Calculations on Ga on Hf's site next to W on Hf's site in HfZrO4 (Pc) (polar orthorhombic phase, Hf and Zr in alternate (001) planes, charge -2, spin 3/2, about C1 symmetry, nucleus: Ga with 6 O at 1.93 to 2.19 Å, part of the defect, 3.52 Å from the atom with the most spin) with DD-PBE0 on HSE06 geometries (remark: the sign means little, as η is near 1) yield a ⁶⁹Ga quadrupole coupling constant of 10.2 MHz.